First-principles data

tetragonal (P42/nmc) ZrO2 with Mg on 3.12% of the cation sites and compensating vacancies on 1.56% of the O sites, clamped to the polar phase's (001) plane at 0% biaxial strain, in its own lowest orientation, one quasi-random Zr31MgO63 cell by r2SCAN+rVV10 -> mean Born charge of magnesium 2.31 e, mean Born charge of zirconium 5.39 e, mean Born charge of oxygen -2.69 e
α-PbO₂-type TiO₂ with 1 Mg and 1 W both substituting for Ti per 8 formula units, lowest arrangement found, stress-free by r2SCAN+rVV10 (remark: this method missed its lab check; these methods wrongly put other TiO2 phases below rutile; the α-PbO2-type cell's phonons weren't tested) -> ΔE vs. rutile -28.0 meV per formula unit
amorphous InGaZnO₄ generated with a cooling rate of 3 K/ps, O atom (bonded to 1 Ga and 2 Zn; 3.39 Å from the defect) at an O vacancy holding two H (charge 0; as two H on metals; the missing O was bonded to 3 Ga; nearest metals Ga at 1.6 Å, Ga at 2.1 Å, Ga at 2.8 Å, Ga at 2.9 Å and Zn at 3.3 Å) by LAK on r2SCAN geometries (remark: such values missed their lab check; a learned potential made the glass; includes a lasting rearrangement of the glass) -> nuclear quadrupole coupling constant C_Q of ¹⁷O -4.15 MHz
4H-SiC, N–vacancy complex (N(C)–Vac(C)), 4H polytype, charge +1, on the C site with 4 Si at 1.89 Å and the C site with 4 Si at 1.88 to 1.90 Å, atom: C with 4 Si at 1.88 to 1.97 Å, 2.9 Å from the defect by DFT-r2SCAN -> QTAIM atomic charge of C in the ground state -2.64 e, change in C Bader charge relative to the perfect crystal 0.09 e
vacuum-separated Hf₀.₅Zr₀.₅O₂ (-111) slab containing 6 cation layers and constructed from the monoclinic structure (space group P21/c), Hf and Zr in alternate planes, bare, doped with 1 Ge for Hf per 44 Å² cell, dopants in the outermost cation layer by LDA on r2SCAN+rVV10 geometries (remark: not checked against measurements) -> solution energy (rutile GeO₂ consumed, monoclinic HfO₂ formed) 0.539 eV per Ge, dopant-induced shift in the vacuum-level step ΔE_vac (dopant side minus far side) -0.18 eV
gaseous AlMe2(O2CH), name: (formato)dimethylaluminium by CCSD(T)//ωB97X-D3(BJ) (remark: not checked against measurements; the ion is at best metastable) -> adiabatic electron affinity EA_ad -0.13 eV, anion vertical detachment energy 1.31 eV
a-InGaO (In:Ga = 1:5), O atom (bonded to 3 Ga; 3.49 Å from the defect) at an O vacancy holding two H (charge +2; as one H on metal and a hydroxyl; the missing O was bonded to 3 Ga; nearest metals Ga at 2.0 Å, Ga at 2.2 Å, Ga at 2.6 Å, Ga at 3.2 Å and Ga at 3.4 Å) by DFT-r2SCAN (remark: such values missed their lab check; a learned potential made the glass) -> nuclear quadrupole coupling constant C_Q of ¹⁷O 6.78 MHz, asymmetry η_Q of the quadrupole coupling tensor 0.19
Al(N(CH3)2) adsorbed on Mo(110) by rev-vdW-DF2 -> nearest-neighbour Al_ads–Mo_surf distance 2.51 angstrom, nearest-neighbour N_ads–Mo_surf distance 2.37 angstrom, aluminum–nitrogen bond length in the adsorbate 1.90 angstrom, carbon–nitrogen bond length in the adsorbate 1.48 angstrom
amorphous In-Ga-Zn oxide (In:Ga:Zn = 1:3:2), O atom (bonded to 2 In and 1 Ga at 1.84 to 2.19 Å), defect-free, quenched sample 1 by LAK on r2SCAN geometries (remark: such values missed their lab check; a learned potential made the glass) -> nuclear quadrupole coupling constant C_Q of ¹⁷O 3.49 MHz
WN [Pm-3m], Cu on W's site, rich limits set by the pure elements or spontaneous vacancies, ignoring other compounds by optB86b-vdW on r2SCAN geometries (remark: not checked against measurements) -> solution energy of Cu under W-rich conditions, relative to bulk Cu 3.11 eV, solution energy of Cu under N-rich conditions, relative to bulk Cu 2.02 eV
amorphous In-Zn oxide (In:Zn = 1:2), O atom (bonded to 1 In and 2 Zn; 2.59 Å from the defect) at interstitial H (charge -1; as H on metal; nearest metals Zn at 1.7 Å, Zn at 1.8 Å, In at 2.1 Å, Zn at 3.1 Å and Zn at 3.7 Å) by HSE06 on r2SCAN geometries (remark: such values missed their lab check; a learned potential made the glass; usually not the lowest form at this charge; the sign means little, as η is near 1) -> nuclear quadrupole coupling constant C_Q of ¹⁷O -4.80 MHz
amorphous Si3N4, reaction Si-N + HF → Si-F + H-N of one molecule with one Si-N bond, lowest found in a search over such bonds by r2SCAN on r2SCAN+rVV10 geometries (remark: barely checked against measurements; a learned potential made the glass; probably about 0.2 eV too low, to judge by coupled cluster on molecules; the molecule may have easier ways to react; the attacked bond doesn't fully break) -> saddle-point energy (isolated molecule + pristine glass taken as zero) -0.13 eV
Si-N bond scission by aqueous NH₃ in Si(NH₂)₂F-NHSiH₃ (a model cluster for Si3N4), 3 further explicit waters, etchant at 1 mol/L, associative path by ωB97M-V/SMD//B3LYP-D4 (remark: this method missed its lab check; the vibrations don't confirm a saddle) -> ΔE_el(separated reactants → TS1, Si–O formation + H transfer) -13.7 kJ/mol
Si dangling bond (three Si back bonds) near the interface of HfO₂/SiO₂/Si(001), 0.6 Å into the Si from interface 4, the lower (001) face of Si against SiO2, total charge 0, reaction: Si-H → bare Si + H on a nearby anion by HSE06 + transition-state theory with a kT/h prefactor (remark: one path at one site in one model; this method missed its lab check) -> log10 of the ZPE-corrected forward rate constant in s⁻¹ at 125 °C -16.0, log10 of the ZPE-corrected forward rate constant in s⁻¹ at 400 °C -4.0
m-ZrO₂ (P21/c), clamped to the polar phase's (111) plane at +1% biaxial strain, in its own lowest orientation by r2SCAN+rVV10 -> average Bader charge of Zr 2.68 e, average Bader charge of O -1.34 e
amorphous In-Ga-Zn-O (In:Ga:Zn = 2:1:1), O atom (bonded to 3 In and 1 Ga; 3.46 Å from the defect) at interstitial H (charge -1; as a hydroxyl; nearest metals Ga at 2.5 Å, Ga at 2.6 Å, In at 2.7 Å, In at 2.7 Å and In at 2.8 Å) by DFT-r2SCAN (remark: such values missed their lab check; a learned potential made the glass; metals trap two of the electrons, and in HSE06 such forms are almost never as stable as charge +1; includes a lasting rearrangement of the glass) -> nuclear quadrupole coupling constant C_Q of ¹⁷O 2.99 MHz, asymmetry η_Q of the quadrupole coupling tensor 0.30
amorphous In-Ga-Zn-O (In:Ga:Zn = 5:1:6), In atom (neighbours O at 2.11, 2.12, 2.13, 2.15 and 2.25 Å; nearest metal Zn at 2.99 Å; 2.02 Å from the defect) at an O vacancy holding one H (charge 0; as H on metal; the missing O was bonded to 2 In and 2 Zn; nearest metals In at 1.8 Å, In at 2.0 Å, In at 2.5 Å, Zn at 2.5 Å and Zn at 2.8 Å) by LAK on r2SCAN geometries (remark: not checked against measurements; a learned potential made the glass; it may ionize in a larger cell; the isotropic part lacks core polarization; this form is never the stable one in HSE06) -> Fermi contact term for ¹¹⁵In 736 MHz, smallest-magnitude eigenvalue of the In-115 hyperfine matrix 691 MHz, principal value of A(¹¹⁵In) with the second-largest magnitude 694 MHz, principal ¹¹⁵In hyperfine coupling constant of greatest magnitude 822 MHz
methyl-terminated amorphous SiO₂ with residual OH (2.8 Si-CH₃ and 1.4 OH per nm²), a model of SiOCH, reaction C2H3O2* + H2O → AcOH + OH* at a full inhibitor layer of acetic acid (bound by AcOH + OH* → C2H3O2* + H2O; 0.7 per nm²), 1.45 nm² cell, gas at 10 Pa by transition-state theory on rev-vdW-DF2//r2SCAN+rVV10 (remark: r2SCAN+rVV10 missed its lab check on layers' densities and losses; one patch of a glass that a learned potential made; the slab may have a lower form) -> log10 of net reaction events per site per second at 150 °C, disregarding competing reactions -0.5, log10 of net reaction events per site per second at 250 °C, disregarding competing reactions -0.5, log10 of net reaction events per site per second at 350 °C, disregarding competing reactions -0.4, log10 of net reaction events per site per second at 450 °C, disregarding competing reactions -0.4
OH-terminated β-Ga₂O₃(010) with 5.8 terminal and 5.8 bridging hydroxyls per nm², C atom (in C9H24HfN3; bonded to 3 H and C; one of 3 alike) of the adsorbed product of the step O-H* + Hf(NEtMe)4 → O-Hf(NEtMe)3* + HNEtMe, coverage 0.73 per nm² by r2SCAN+rVV10 (remark: the product may have lower forms) -> interatomic distance between bonded C and H atoms 1.09 angstrom, length of the C–C bond 1.53 angstrom, height above the topmost non-hydrogen atom of the adsorbate-free surface 2.3 angstrom
unpassivated GaN(10-10) surface, reaction MoO2Cl2 → MoO2Cl* + Cl* (dissociative adsorption), 0.99 nm² cell by HSE06-D3(BJ)//r2SCAN+rVV10 (remark: not checked against measurements) -> energy of the product relative to the separated reactants -3.68 eV
gas-phase dissociative electron attachment e⁻ + SnEt2Cl → SnEtCl + C2H5⁻ by ωB97M-V//ωB97X-D3(BJ) (remark: not checked against measurements) -> 0 K thermochemical threshold energy 1.49 eV
Si-Si bond hydrolysis (Si cluster model: SiH₂(SiH₃)-SiH₃, assisting base: ethylenediamine, solvent: water), 3 further explicit waters, etchant at 1 mol/L, associative path by LC-ωPBE-D3(BJ)/SMD//B3LYP-D4 (remark: this method missed its lab check) -> Gibbs free energy of activation ΔG‡ at 25 °C for the greatest climb from the reactants or any previously reached minimum 81.2 kJ/mol, log10 of the Eyring rate constant per bond (s⁻¹) at 25 °C and 1 M etchant -1.4
oxygen vacancy (V_O) in amorphous indium gallium zinc oxide with In:Ga:Zn = 1:1:2, 162-atom sample no. 5 by r2SCAN + transition-state theory (remark: a learned potential made the glass; not checked against measurements) -> log₁₀ D_eff (cm² s⁻¹) at 100 °C, accounting for trapping in charge state 0, with the Fermi level at the conduction-band minimum -18.1, log₁₀ D_eff (cm² s⁻¹) at 200 °C, accounting for trapping in charge state 0, with the Fermi level at the conduction-band minimum -14.6, log₁₀ D_eff (cm² s⁻¹) at 300 °C, accounting for trapping in charge state 0, with the Fermi level at the conduction-band minimum -12.4, log₁₀ D_eff (cm² s⁻¹) at 400 °C, accounting for trapping in charge state 0, with the Fermi level at the conduction-band minimum -10.8
wurtzite AlN alloyed with Zn and Ge at 4.17% and 4.17% of the cation sites, respectively, stress-free, one quasi-random Al44Zn2Ge2N48 cell by DFT (LDA) (remark: not checked against measurements) -> cell parameter a 3.093 angstrom, c 4.965 angstrom